First-principles data

DFT-PBEsol gives orthorhombic Ba$_{2}$NbO$_{6}$Sc in Amm2 a minimum optical phonon frequency ω$_{min}$ at the Γ point (imaginary modes negative) of 88.26 cm-1, an average electronic part of the relative permittivity of 5.166 and a static refractive index n(0) averaged over directions of 2.273. DFT-r2SCAN gives tetragonal Ge$_{3}$Nb$_{5}$ (P = 10 GPa) an a of 6.587 Å, a c-axis lattice parameter of 11.82 Å, a density of 8.836 g/cc, an average nearest-neighbor distance ⟨d$_{NN}$⟩ of 2.591 Å, a min. Ge–1NN distance of 2.499 Å and a longest Ge bond length in the first coordination shell of 2.955 Å. When Ge3Nb5 (W5Si3 type, I4/mcm) at ambient pressure is measured, a = 10.14, c = 5.15 Å (phase composition given as NbGe0.54) and the density is 8.55 g/cm³ (X-ray density). rev-vdW-DF2 gives YInCl6 in C2 a strong-absorption onset (α = 10 μm⁻¹) of 3.812 eV, a reflectivity at 589 nm of 11.13 %, a n at 589 nm of 2.001, an extinction coefficient at 589 nm of 0.000, a n at 193 nm of 1.288 and an extinction coefficient at 193 nm of 0.886. TPSS predicts that Ni3AuIn2 in P6/mmm (-0.8% biaxial strain in the (0001) plane) has a D(E) averaged from about 0.2 eV below to about 0.2 eV above E$_{F}$ of 0.798 states/eV per atom, a total energy per atom referenced to zero strain of 2.111 meV/atom and a mean in-plane stress (negative in compression) of -2.213 GPa. MACE-MPA-0 (machine-learned potential) predicts that rhombohedral AgCoNb$_{4}$W$_{2}$ in R$\bar{3}$m has a minimum optical phonon frequency ω$_{min}$ at the Γ point (imaginary modes negative) of 89.10 cm-1. OFR2 gives tetragonal Au$_{4}$S$_{4}$Zr in I$\bar{4}$2m a V/N of 22.2 Å3/atom. DFT-HSE06 predicts that AuSn4Sb in R-3m has a D(E) averaged from about 0.2 eV below to about 0.2 eV above E$_{F}$ of 0.389 states/eV per atom. PET-OMat-S (machine-learned potential) predicts that triclinic As$_{4}$Cd$_{2}$GeSi in P1 has a minimum optical phonon frequency ω$_{min}$ at the Γ point (imaginary modes negative) of 25.30 cm-1. DFT-HSE06 gives TaFe2P2 in P-3m1 (remark: doubtful: it includes the strain energy of another functional's geometry) a formation energy from the elements of -0.11 eV atom⁻¹. rev-vdW-DF2 gives triclinic In$_{2}$O$_{11}$Si$_{3}$Sn in P1 a V/N of 14.2 Å3/atom. PBE+U predicts that trigonal CrF$_{6}$Na$_{2}$ in P$\bar{3}$ has a formation energy from the elements of -2.88 eV atom⁻¹. HLE17 gives monoclinic Cd$_{3}$MgSeTe$_{3}$ in Cm a calculated band gap of 1.53 eV. WC predicts that orthorhombic Cd$_{2}$MnN$_{4}$P in Fmm2 has a maximum local spin moment of 3.571 μ_B. DFT-HSE06 gives trigonal Ca$_{2}$F$_{2}$S in P$\bar{3}$m1 a V/N of 17.4 Å3/atom. DFT-PBEsol predicts that Mo2Co3Si4 in Imm2 (+1.2% biaxial strain in the (001) plane) has a V/N of 13.6 Å3/atom. DFT-PBEsol gives rhombohedral HfN$_{2}$Ti in R$\bar{3}$m a formation energy from the elements of -1.95 eV atom⁻¹.